Calculated properties

SrWON2 in P1, triclinic
functional: r²SCAN
remark: signs depend on the cell's orientation
piezoelectric strain coefficient d21: -10.6 pC/N
piezoelectric strain coefficient d22: 18.9 pC/N
piezoelectric strain coefficient d23: -0.2 pC/N
piezoelectric strain coefficient d24: -42.9 pC/N
piezoelectric strain coefficient d25: -4.6 pC/N
piezoelectric strain coefficient d26: -5.4 pC/N

ZnS in P3m1, trigonal
functional: r²SCAN
remark: signs depend on the cell's orientation
piezoelectric strain coefficient d15: -2.0 pC/N
piezoelectric strain coefficient d22: -0.8 pC/N
piezoelectric strain coefficient d31: -0.8 pC/N
piezoelectric strain coefficient d33: 1.6 pC/N